First-principles data

- ordered Ti$_{5}$Al$_{0.5}$Ga$_{0.5}$ [C2/m]: PET-OMat-S (machine-learned potential) formation energy per atom -0.18 eV per atom
- Sc$_{4}$AuGa$_{3}$ [P4/mmm], substitutional Li impurity at the Au site, 1/4 substitution: PBEsol DOS within ~0.4 eV of E$_{F}$ 0.636 states/eV per atom
- MnI$_{4}$ [P$\bar{1}$], substitutional Re impurity at the Mn site, 1/6 substitution: B1WC (remark: doubtful) computed largest energy gap near the Fermi level 0.580 eV, computed ε(lowest unoccupied) − ε(highest occupied) 0.580 eV
- Nb2Cr3Al [R-3m], neutral Nb-on-Cr antisite, 24-atom cell, from the pure elements: r²SCAN-L (remark: doubtful: it includes the strain energy of another functional's geometry) formation enthalpy 0.63 eV
- La$_{8}$Ge$_{5}$Sb [I$\bar{4}$]: rev-vdW-DF2 DOS within ~0.4 eV of E$_{F}$ 0.630 states/eV per atom
- ordered HgSe$_{0.2}$Te$_{0.8}$(010) [Cm], d$_{slab}$ = 9.1 Å: HSE06 (remark: doubtful: the cells may differ in a second way, such as a distortion that only some of them made, so their differences needn't come from the stated change) computed VBM–CBM gap 1.31 eV
- In3Al2P4As [C2], (100) surface, 18.2 Å film: HSE06 electron affinity (EA) 3.75 eV
- CoPt(110) [I4$_{1}$/amd], d$_{slab}$ = 9.2 Å: PBEsol DOS within ~0.2 eV of E$_{F}$ 1.247 states/eV per atom, spin polarisation of the electronic states near the Fermi level -67.13 %, maximum local spin moment 2.069 μ_B
- ordered Sn$_{0.5}$Ge$_{0.5}$Bi$_{2}$Se$_{4}$ [Cm], 2D sheet, 2-layer stack: LDA (remark: doubtful: the k-mesh, or the interpolation on it, may be too coarse) workfunction 5.82 eV
- TiV$_{6}$Mo$_{5}$(010) [Cmmm], d$_{slab}$ = 12.9 Å: r²SCAN+SOC DOS within ~0.2 eV of E$_{F}$ 1.106 states/eV per atom
- Pb7Se4Te3 [Cm], I substituting for Se (site 4 of 4), 1 in 12: HSE06 computed largest energy gap near the Fermi level 0.739 eV, computed ε(lowest unoccupied) − ε(highest occupied) 0.000 eV
- Co5Al [P-62m], (10-10) surface, 11.2 Å film: HSE06 (remark: doubtful: the cells may be in different spin or electronic states, so their differences needn't come from the stated change) total magnetic moment per atom 1.52 μB/atom